{"compound": "BaO9Pb2Ti3", "space_group": "Cmmm, No. 65", "method": "DFT-PBE", "lowest optical-branch frequency at the BZ center (negative for an imaginary mode) [cm^-1]": -217.6}
{"compound": "SeSr3Te2", "space_group": "P-6m2, No. 187", "method": "DFT-PBEsol", "lowest optical-branch frequency at the BZ center (negative for an imaginary mode) [cm^-1]": 52.45}
{"compound": "AlIn2Sb4Tl", "space_group": "P-4m2, No. 115", "method": "MACE-MPA-0 (machine-learned potential)", "lowest optical-branch frequency at the BZ center (negative for an imaginary mode) [cm^-1]": 31.41}
{"compound": "La2SSe2", "space_group": "P-6m2", "system": "+1.2% biaxial strain in the (10-10) plane", "method": "PET-MAD-S 1.6+D3(BJ) (machine-learned potential)", "lowest optical-branch frequency at the BZ center (negative for an imaginary mode) [cm^-1]": -73.68}
{"compound": "AlBi2CuZn", "space_group": "Pmmm, No. 47", "method": "PBE+D3(BJ)", "lowest optical-branch frequency at the BZ center (negative for an imaginary mode) [cm^-1]": -112.6}
{"compound": "Al2As3Ga", "space_group": "I-4m2, No. 119", "system": "+2% biaxial strain in the (110) plane", "method": "DFT (LDA)", "lowest optical-branch frequency at the BZ center (negative for an imaginary mode) [cm^-1]": 79.24}
{"compound": "baddeleyite-type NOTa", "method": "DFT (LDA)", "lowest optical-branch frequency at the BZ center (negative for an imaginary mode) [cm^-1]": 135.6}
{"compound": "CoNi2RuSi8", "space_group": "P2/m, No. 10", "method": "PET-OMat-S (machine-learned potential)", "lowest optical-branch frequency at the BZ center (negative for an imaginary mode) [cm^-1]": 82.49}
{"compound": "SnTi3", "space_group": "Pm-3m, No. 221", "method": "SevenNet-l3i5 (machine-learned potential)", "lowest optical-branch frequency at the BZ center (negative for an imaginary mode) [cm^-1]": 99.84}
{"compound": "NWZr", "space_group": "Cm, No. 8", "method": "PET-MAD-S 1.6 (machine-learned potential)", "lowest optical-branch frequency at the BZ center (negative for an imaginary mode) [cm^-1]": 90.35}
{"compound": "Mg3CdZn2Se6", "space_group": "P3m1", "method": "PET-OMat-S (machine-learned potential)", "lowest optical-branch frequency at the BZ center (negative for an imaginary mode) [cm^-1]": 25.45}
{"compound": "Si8Ta3W", "space_group": "Immm, No. 71", "method": "MACE-MPA-0 (machine-learned potential)", "lowest optical-branch frequency at the BZ center (negative for an imaginary mode) [cm^-1]": 107.8}